First-principles data

Within r2SCAN, CoPd₃ (space group P6̄m2, No. 187) is found to have a ΔH_f of 0.02 eV per atom.
zinc iodide (space group I4̄2d, No. 122) was studied in r2SCAN, where its ΔH_f equals -0.71 eV per atom. In experiments on ZnI2 (ZnCl2 type), the formation enthalpy is -208 kJ/mol.
Rh5AuC4 (space group P-1) was studied in r2SCAN, where its ΔH_f equals 0.08 eV per atom.
Within r2SCAN, FeGa (space group P6₃/mmc, No. 194) is found to have a ΔH_f of -0.06 eV per atom.
Within HSE06, Ca₃TbAlTi₃O₁₂ (space group Pc, No. 7) is found to have a ΔH_f of -3.32 eV per atom.
Ta₅Co₂C₅ (space group I4/mmm, No. 139) was studied in r2SCAN, where its ΔH_f equals -0.54 eV per atom.
Within r2SCAN, Pd2PtCuHg2 (space group P4mm) is found to have a ΔH_f of -0.18 eV per atom.
Within r2SCAN, Mo₄B (space group Cmcm, No. 63) is found to have a ΔH_f of -0.09 eV per atom.
SrTi₃Ag₅ (space group Pmma, No. 51) was studied in r2SCAN, where its ΔH_f equals -0.10 eV per atom.
Within r2SCAN+rVV10, HfNiAs₂ (space group Pbam, No. 55) is found to have a ΔH_f of -0.76 eV per atom.
CoSnO4 (space group P2/m) was studied in r2SCAN+U+rVV10, where its ΔH_f equals -1.39 eV per atom.
Within r2SCAN+rVV10, BaYCuO₃ (space group Cmce, No. 64) is found to have a ΔH_f of -2.72 eV per atom.
Ti₂NiBe (space group Pmmn, No. 59) was studied in r2SCAN, where its ΔH_f equals -0.24 eV per atom.
Within r2SCAN+rVV10, ScCrTaO₇ (space group P2₁/c, No. 14) is found to have a ΔH_f of -2.78 eV per atom.
Within r2SCAN+rVV10, Zn3O2(CO3) (space group P1) is found to have a ΔH_f of -1.60 eV per atom.
RaSiF₆ (space group F4̄3m, No. 216) was studied in r2SCAN, where its ΔH_f equals -3.77 eV per atom.